Computed values

Compound	Symmetry	Case	Theory	Remark	Result
the reaction CCCC* → 2 C2* on Al-terminated Al3Ti(110)	-	-	rev-vdW-DF2	not checked against measurements	reaction energy relative to isolated adsorbed species, without coadsorbate interactions 0.28 eV
TiN	#225	(553) face, unreconstructed, vicinal to N-terminated (111), most stable step-edge termination (PBEsol, mid-range chemical potentials), lowest-coordinated atom 3-fold N, deficit of 0.67 N atoms per period relative to bulk plus terraces	LDA on rescaled PBEsol geometries	not checked against measurements	E_surf (chemical potentials midway between the pure elements' limits) 3.8 J m⁻²
electron-impact cracking of SnHCl2 gas to SnCl2⁺ + H + 2e⁻	-	-	B2GP-PLYP-D3(BJ)//ωB97X-D3(BJ)	not checked against measurements	0 K thermochemical threshold energy 10.86 eV
clean a-InGaZnO4 slab	-	C atom (in C6H15InN; bonded to 3 H and In) of reacted (3-dimethylaminopropyl)dimethylindium (split into C6H15InN (on O) and CH3 (on In)), coverage = 0.86/nm2	HSE06 ΔSCF on r²SCAN+rVV10 geometries	its lab check passed, but had no case like this; one small patch, and a learned potential made the glass; other products may be lower	C 1s binding energy (referenced to the vacuum level of the adsorbate-free surface, calibrated to one measured line) 289.72 eV
bare Ru(0001)	-	reaction HfCp(NMe2)3 → C11H22HfN3* + H* (by C-H scission; HfCp(NMe2)3 = (cyclopentadienyl)tris(dimethylamido)hafnium) at a full inhibitor layer of 1,2,4-triazole (bound by triazole → C2H3N3*; 3.8 per nm²), 1.57 nm² cell, gas at 10 Pa	transition-state theory on rev-vdW-DF2//r²SCAN+rVV10	not checked against measurements; with estimated vibrations	Arrhenius activation energy of the reaction from the adsorbed state at 250 °C 0.99 eV; log10[k(250 °C)/s⁻¹] for the adsorbed precursor state reacting -1.1; lg(k_rev/s⁻¹), T = 250 °C 11.4; log10 of the reactive sticking probability at 250 °C -14.0
amorphous Si3N4 with 4.3 NH2 and 4.3 NH per nm²	-	bis(ethylcyclopentadienyl)ruthenium adsorbed on a full inhibitor layer of methanesulfonic acid (bound by MeSO3H + NH2* → CH3SO3* + NH3; 3.4 per nm²), 1.16 nm² cell, gas at 10 Pa	transition-state theory on rev-vdW-DF2//r²SCAN+rVV10	not checked against measurements; one patch of a glass that a learned potential made; the slab has a lower form; with estimated vibrations	log10 θ_mol,eq (fractional, non-reactive) at 250 °C -8.6
CH4 at the mono-H-terminated Si(110) surface, one H per topmost Si	-	coverage 0.80 × 10¹⁴ cm⁻², molecular state	rev-vdW-DF2//r²SCAN+rVV10	not checked against measurements	binding energy to the surface (negative if bound) -0.10 eV
Si2N2O	Cmc21	P on Si's site next to interstitial H, charge -1, spin 1/2, about C1 symmetry, nucleus: P with 1 O at 1.63 Å and 1 N at 1.76 Å, part of the defect and with the most spin	PBEsol on HSE06 geometries	this charge is never the stable one	Voronoi spin population of the atom 0.634 electrons
gas-phase dissociative electron attachment e⁻ + Sc(SiMe3)Cl2 → Sc(SiMe3)Cl⁻ + Cl	-	-	r²SCAN-D4//ωB97X-D3(BJ)	not checked against measurements; a ground state's spin is unsure	0 K thermochemical threshold energy 4.10 eV
gaseous SeO2Cl⁻	-	singlet, anion of: chlorodioxoselenium	ωB97X-D3(BJ)	-	harmonic vibrational frequency of mode 1 of 6 (ascending order) 186 cm-1; harmonic vibrational frequency of mode 2 of 6 (ascending order) 198 cm-1; harmonic vibrational frequency of mode 3 of 6 (ascending order) 297 cm-1; harmonic vibrational frequency of mode 4 of 6 (ascending order) 397 cm-1; harmonic vibrational frequency of mode 5 of 6 (ascending order) 973 cm-1; harmonic vibrational frequency of mode 6 of 6 (ascending order) 988 cm-1
AlCl-covered Al-terminated θ-CuAl2(001)	-	1.46 nm² surface supercell	RPBE//rev-vdW-DF2	not checked against measurements	E_ads per adsorbate at 0.7 nm⁻² (average, negative = bound) -1.33 eV; E_ads per adsorbate at 2.7 nm⁻² (average, negative = bound) -1.60 eV; E_ads per adsorbate at 4.1 nm⁻² (average, negative = bound) -1.51 eV; E_ads per adsorbate at 8.2 nm⁻² (average, negative = bound) -1.48 eV; E_ads per adsorbate at 8.9 nm⁻² (average, negative = bound) -1.34 eV; E_ads per adsorbate at 9.6 nm⁻² (average, negative = bound) -1.25 eV
gas-phase reaction SiMe(OMe)3 → Si(OMe)3 + Me	-	-	CCSD(T)//PBE0-D3(BJ)	-	BDE at 298 K 406.0 kJ mol⁻¹
α-cristobalite SiO2(101) surface with 4.9 single silanol groups per nm²	-	C atom (in C2H2; bonded to H and C, and to Si of the surface) of reacted C2H2 (turned into C2H3O (with OH from the slab, on Si)), coverage = 0.61/nm2	HSE06 ΔSCF on r²SCAN+rVV10 geometries	not checked against measurements; other products may be lower	C 1s BE shift (ref. C bound to H and C in C2H2 gas) -1.77 eV
gas-phase reaction Mo(OMe)6 → MoH(OMe)5 + HCHO	-	-	ωB97M-V//PBE0-D3(BJ)	not checked against measurements	ΔH^‡(298 K), single step 203.7 kJ mol⁻¹; one-step activation free energy at 298 K and 1 bar 206 kJ mol⁻¹; one-step activation free energy at 500 K and 1 bar 206 kJ mol⁻¹; one-step activation free energy at 700 K and 1 bar 207 kJ mol⁻¹
OH-terminated amorphous Al2O3 (7.2 OH nm⁻²)	-	reaction O-H* + MoOF4 → O-MoOF3* + HF at a full inhibitor layer of (dimethylamino)trimethylsilane (bound by SiMe3(NMe2) + H* → SiC3H9* + C2H7N; 2.7 per nm²), less one molecule per cell,, surface cell area 1.11 nm², p = 10 Pa	transition-state theory on HSE06-D3(BJ)//r²SCAN+rVV10	not checked against measurements; one patch of a glass that a learned potential made; the slab has a lower form; with estimated vibrations	Arrhenius activation energy of the reaction from the adsorbed state at 400 °C 0.76 eV; log10[k(400 °C)/s⁻¹] for the adsorbed precursor state reacting 7.5; lg(k_rev/s⁻¹), T = 400 °C 2.3; Arrhenius activation energy for desorption of the gaseous product at 400 °C 0.80 eV; base-10 logarithm of the product desorption rate constant in s⁻¹ at 400 °C 8.1; log10 of the reactive sticking probability at 400 °C -0.1
Mo(PF3)⁻ + PF3 channel of dissociative attachment to Mo(PF3)2 in the gas phase	-	-	PBE0-D3(BJ)//ωB97X-D3(BJ)	not checked against measurements; a ground state's spin is unsure	0 K thermochemical threshold energy 0.71 eV
C2H2/W(110)	-	-	rev-vdW-DF2	this method missed its lab check on binding energies	harmonic ΔG_ads at 200 °C, 10 Pa -3.26 eV; harmonic ΔG_ads at 300 °C, 10 Pa -3.00 eV; harmonic ΔG_ads at 400 °C, 10 Pa -2.74 eV
Rh	#225	one fluorine atom captured by a single vacancy, vacancies in thermal equilibrium, F2 partial pressure of 1 bar, neglecting compound formation	DFT-r2SCAN	not checked against measurements	log10 of the equilibrium concentration of dissolved F in atoms per host atom at 100 °C -14.8; log10 of the equilibrium concentration of dissolved F in atoms per host atom at 400 °C -9.1; log10 of the equilibrium concentration of dissolved F in atoms per host atom at 800 °C -6.5
3R-MoS2	R3m	B on S's site, on the 3a site with 3 Mo neighbours at a mean 2.40 Å	HSE06 + a hydrogenic model with r²SCAN's band mass	-	ε(0/-) − Ev 0.08 eV; Ec − ε(0/-) 1.25 eV
ZnO	P63mc	Al on Zn's site at the I2 stacking fault on (0001), charge +1	DFT-r2SCAN	-	Bader charge on Al at the site closest to the fault plane 2.56 e; nearest-neighbor distance of Al on the site nearest the fault plane 1.792 angstrom; Q_Bader(Al), far from the fault 2.56 e; shortest bond length of Al in the bulk-like region away from the fault 1.792 angstrom
gas-phase dissociative electron attachment e⁻ + ScCl2(SMe) → ScCl(SMe)⁻ + Cl	-	-	B2GP-PLYP-D3(BJ)//ωB97X-D3(BJ)	not checked against measurements; spin-contaminated	0 K thermochemical threshold energy 4.26 eV
overall reaction TiBr4(g) + 4 SiH4(g) = TiSi2(s) + 2 SiBr2(g) + 8 H2(g)	-	-	optB88-vdW//rev-vdW-DF2	this method missed its lab check, putting depositions too far uphill	reaction energy from total electronic energies 2.93 eV; ΔG at 200 °C with each gas at 1 bar -0.15 eV; ΔG at 300 °C with each gas at 1 bar -0.73 eV; ΔG at 400 °C with each gas at 1 bar -1.32 eV
amorphous oxide with a metal composition of In:Ga:Zn = 5:1:3	-	In atom (bonded to 5 O; to 6 O without the defect; 2.61 Å from the defect) at an O vacancy holding two H (charge 0; as two H on metals; the missing O was bonded to 3 In and 1 Zn; nearest metals In at 1.9 Å, In at 2.5 Å, In at 2.5 Å, Zn at 2.6 Å and In at 3.6 Å)	DFT-r2SCAN	such values missed their lab check, which had only other elements; a learned potential made the glass	¹¹⁵In NMR quadrupolar coupling parameter C_Q -273 MHz; η (EFG) 0.63
O-vacancy defect near the SiO2/Si(001) interface, structure 2	-	0.8 Å into the Si from interface 1, at a site bonded to 2 Si, Fermi level at the VBM of Si, against O2 molecules	DFT-HSE06	one site in one model; not checked against measurements	ΔHf (q = 0) 3.88 eV